Calculated properties

compound, case, functional, remark, Bader charge of that N [e]
N_O defect in amorphous InGaZnO₄ with a low mass density of 4.75 g cm⁻³, "charge 0, with N bonded to Ga at 1.91 Å, Zn at 1.97 Å, In at 2.26 Å, In at 2.64 Å", DFT (r2SCAN), a learned potential made the glass, -1.20
N on O's site in amorphous In-Zn oxide (In:Zn = 1:1), "charge 0, with N bonded to Zn at 1.97 Å, In at 2.19 Å, In at 2.21 Å, In at 2.27 Å", DFT (r2SCAN), a learned potential made the glass, -1.22
nitrogen-on-oxygen substitutional defect in amorphous indium-gallium-zinc oxide (In:Ga:Zn molar ratio of 5:1:6), "Q = 0, N coordination: 1 × Zn at 2.02 Å, 2 × In at 2.06, 2.14 Å", DFT (r2SCAN), a learned potential made the glass, -1.15
"N-doped amorphous Ga-Zn-O (one N_O, Ga:Zn = 2:1)", "0 charge state, N coordinated by two Ga (1.87, 1.88 Å) and one Zn (1.93 Å)", DFT (r2SCAN), a learned potential made the glass, -1.17
N on O's site in amorphous Ga2O3, "charge 0, with N bonded to Ga at 1.89 Å, Ga at 1.89 Å, Ga at 1.99 Å", DFT (r2SCAN), a learned potential made the glass, -1.16
"N-doped amorphous In-Ga-O (one N_O, In:Ga = 1:1)", "0 charge state, N coordinated by two Ga (1.92, 1.92 Å) and one In (2.18 Å)", DFT (r2SCAN), a learned potential made the glass, -1.17
N on O's site in amorphous In-Ga-Zn oxide (In:Ga:Zn = 10:1:1), "charge 0, with N bonded to In at 2.13 Å, In at 2.15 Å, In at 2.29 Å, In at 2.65 Å", DFT (r2SCAN), a learned potential made the glass, -1.10
nitrogen-on-oxygen substitutional defect in amorphous indium-gallium-zinc oxide (In:Ga:Zn molar ratio of 3:2:1), "charge 0, with N bonded to Ga at 2.05 Å, In at 2.16 Å, In at 2.16 Å, In at 2.42 Å", DFT (r2SCAN), a learned potential made the glass, -1.20
N on O's site in amorphous In-Ga-Zn oxide (In:Ga:Zn = 2:3:1), "charge 0, with N bonded to Ga at 1.87 Å, In at 2.11 Å, In at 2.23 Å", DFT (r2SCAN), a learned potential made the glass, -1.16
"N-doped amorphous In-Zn-O (one N_O, In:Zn = 2:1)", "charge state q = 0, N with In neighbors at 2.13 Å, 2.15 Å and 2.18 Å", DFT (r2SCAN), a learned potential made the glass, -1.10
nitrogen-on-oxygen substitutional defect in amorphous indium-gallium-zinc oxide (In:Ga:Zn molar ratio of 5:1:3), "Q = 0, N coordination: 1 × Zn at 2.02 Å, 2 × In at 2.13, 2.14 Å", DFT (r2SCAN), a learned potential made the glass, -1.11
nitrogen-on-oxygen substitutional defect in amorphous indium-gallium-zinc oxide (In:Ga:Zn molar ratio of 4:1:1), "Q = 0, N coordination: 1 × Ga at 1.92 Å, 2 × In at 2.12, 2.13 Å", DFT (r2SCAN), a learned potential made the glass, -1.13
"N-doped amorphous Ga-Zn-O (one N_O, Ga:Zn = 1:1)", "charge 0, with N bonded to Ga at 1.89 Å, Zn at 1.91 Å, Ga at 1.92 Å", DFT (r2SCAN), a learned potential made the glass, -1.14
nitrogen-on-oxygen substitutional defect in amorphous indium-gallium-zinc oxide (In:Ga:Zn molar ratio of 3:1:1), "0 charge state, N coordinated by two Zn (1.92, 1.99 Å) and one In (2.09 Å)", DFT (r2SCAN), a learned potential made the glass, -1.08